Calculated properties

Compound  Space group  Functional  Distance to the next valence band [eV]
Cl6 Lu1 Na3  R3̄, no. 148  r²SCAN+rVV10  0.00
Br2 Cd1 H2 S1  Cmc2₁, no. 36  r²SCAN+rVV10  0.05
Ag1 As2 Ga3 Se2  P4̄m2, no. 115  DFT (r2SCAN)  0.00
As6 Ce2 Hf1 Sr3  C2/m, no. 12  r²SCAN+rVV10  0.00